DFT results

We ran PET-MAD-S 1.6 (machine-learned potential) on a 2D form of ordered Hf₀.₅Zr₀.₅S₂ (-2% in-plane biaxial strain) and found that its elastic strain energy is 8.917 meV per atom and its average in-plane stress (tensile positive) is -1.896 N/m.

We ran HSE06@PBE on In2GaAl3P6 (P-4m2) (-3% biaxial strain in the (110) plane) and found that its calculated bandgap energy is 2.0 eV.